{"compound": "GB diffusion of Ni in fcc Al, Σ9 (221)[1-10] symmetric tilt boundary", "method": "DFT-PBEsol", "remark": "the same calculation in r2SCAN missed its lab check", "segregation energy from its most stable site in bulk Al (negative if bound) [eV]": -0.81}